{"formula": "Rb2Li2ZrTe4", "sg": "C222", "xc": "WC", "E_f [eV atom⁻¹]": -1.0}